First-principles data

crystal & symmetry & case & theory & remark & result \\
\hline
TaNiGa & - & film with its surfaces parallel to the (110) planes, approximately 12 Å thick & HSE & - & density of states within about 0.2 eV of the Fermi level 0.401 states/eV per atom \\
ScTi$_2$Pt$_9$ & #123 & point defect B$_{\mathrm{i}}^{0}$, cell size N$_{atoms}$ = 24 & GGA-PBEsol & - & density of states within about 0.4 eV of the Fermi level 0.736 states/eV per atom \\
Mg$_2$In$_7$ & #162 & (0001) slab, 21.9 Å slab & HSE & doubtful: the k-mesh, or the interpolation on it, may be too coarse & work function 4.00 eV \\
TlCdCrCl$_6$ & #149 & - & optB88-vdW & doubtful: it includes the strain energy of another functional's geometry & formation energy -1.33 eV per atom \\
ScRhNi4 & F-43m & - & MS-PBEl & - & density of states within about 0.4 eV of the Fermi level 1.203 states/eV per atom; spin polarisation near the Fermi level -36.35 %; largest spin moment on one atom 0.511 μB \\
Ti5InBi2 & I4/mcm & - & GGA-PBEsol & - & formation energy -0.23 eV per atom \\
TiHf$_2$NbO$_8$ & #1 & - & PBEsol+U & - & density of states within about 0.4 eV of the Fermi level 0.188 states/eV per atom; spin polarisation near the Fermi level 53.23 %; largest spin moment on one atom 0.633 μB \\
RuRh$_5$Al$_6$ & #71 & - & r²SCAN & - & density of states within about 0.4 eV of the Fermi level 0.163 states/eV per atom \\
Sr$_5$SSe$_4$ & #139 & point defect V$_{\mathrm{Se}}^{0}$ (site 2 of 2), 30-site supercell, all Δμ = 0 relative to the elemental phases & r²SCAN+rVV10 & doubtful: it includes the strain energy of another functional's geometry & formation energy 5.26 eV \\
Na$_2$MgIrO$_4$ & #10 & point defect N$_{\mathrm{O}}$ (6-fold site), 4.17% N substitution & r²SCAN & - & lattice constant a 5.250 Å; lattice constant b 3.137 Å; lattice constant c 5.547 Å; mean distance from the doped site to its 6 nearest neighbours 2.258 Å; change in volume per atom 0.592 % \\
CdZn$_3$S$_2$Se$_2$ & #160 & point defect V$_{\mathrm{Zn}}^{0}$ (next to 4 S), 32-site supercell, all Δμ = 0 relative to the elemental phases & HSE & doubtful: it includes the strain energy of another functional's geometry & formation energy 5.22 eV \\
Mo2SSe3 & Pmm2 & Fe substituting for Mo (site 3 of 4), 1 in 8 & PET-OMat-S (machine-learned potential) & doubtful: it includes the strain energy of another functional's geometry & substitution energy 2.15 eV \\
BaPtBi & #187 & - & HSE & - & density of states within about 0.4 eV of the Fermi level 0.540 states/eV per atom \\
ZrTi$_2$Pt$_9$ & #164 & - & MACE-MPA-0 (machine-learned potential) & - & formation energy -0.90 eV per atom \\
VH4O2Cl2 & C2/m & neutral Cl interstitial, 45-atom cell & r²SCAN & not the ground state & largest shift of a host atom 2.129 Å \\
TaNb3P4 & P1 & neutral P vacancy (site 3 of 5), 32-atom cell, from the pure elements & N12 & doubtful: it includes the strain energy of another functional's geometry & formation energy 4.90 eV \\
Co$_3$N & #182 & point defect B$_{\mathrm{N}}$, 1 of 6 replaced & r²SCAN & - & lattice constant a 4.540 Å; lattice constant c 4.348 Å; mean distance from the doped site to its 6 nearest neighbours 1.932 Å; change in volume per atom 1.946 % \\
HfTiF6 & Fm-3m & O substituting for F, 1 in 24 & GGA-PBEsol & - & density of states within about 0.4 eV of the Fermi level 0.425 states/eV per atom; spin polarisation near the Fermi level 97.63 %; net spin moment of the cell 7 μB; largest spin moment on one atom 1.282 μB \\
AgBSe$_2$ & #2 & freestanding sheet, 1L nanosheet & N12-SX & - & ionization energy 5.96 eV \\
Ta$_5$Ti$_3$C$_8$ & #12 & point defect V$_{\mathrm{C}}^{0}$ (site 3 of 3), 32-site supercell, all Δμ = 0 relative to the elemental phases & r²SCAN & - & formation energy 0.92 eV \\
Co$_2$Pd$_3$Mn$_4$ & #12 & - & r²SCAN & - & calculated band gap 0.00 eV \\
Ba$_2$Ag$_3$GaAl$_4$ & #21 & point defect Ca$_{\mathrm{Ba}}$, 1 of 6 replaced & r²SCAN+D3(BJ) & doubtful: it includes the strain energy of another functional's geometry & substitution energy -0.04 eV \\
LaAg2AlIn & P4/mmm & - & vdW-DF3-opt1 & - & formation energy -0.35 eV per atom \\
Rb$_2$CdF$_4$ & #139 & (0 0 1) slab, 6.9 Å slab & LDA+SOC & - & electron affinity 2.13 eV \\
BiSbTe$_3$ & #160 & freestanding sheet, 1L nanosheet & r²SCAN+D4 & doubtful & electron affinity 4.29 eV \\
Ir$_2$RhCo$_3$ & #156 & (11$\bar{2}$0) slab, 3.9 Å slab & GGA-PBEsol & - & surface energy 2.88 J/m² \\
La$_2$MnPt$_4$Si$_3$ & #115 & point defect Co$_{\mathrm{Mn}}$, 1 of 4 replaced & r²SCAN & not the ground state & density of states within about 0.4 eV of the Fermi level 0.526 states/eV per atom; spin polarisation near the Fermi level -6.93 %; net spin moment of the cell 14.86 μB; largest spin moment on one atom 4.010 μB \\
Cs$_2$KRbTe$_6$ & #8 & - & r²SCAN & - & calculated band gap 0.85 eV \\
B2 NiAl & Pm-3m & Sn substituting for Ni, 1 in 16 & GGA-PBEsol & - & density of states within about 0.4 eV of the Fermi level 0.370 states/eV per atom \\
VRu3 & Pm-3m & (111) surface, 10.8 Å film & GGA-PBEsol & - & surface energy 2.58 J/m² \\
YSc$_8$ & #139 & (1 1 0) slab, 13.8 Å slab & HSE & - & density of states within about 0.2 eV of the Fermi level 1.640 states/eV per atom \\
SrScHfPt$_2$ & #119 & (1 0 0) slab, 4.5 Å slab & mBEEF & - & density of states within about 0.2 eV of the Fermi level 1.012 states/eV per atom \\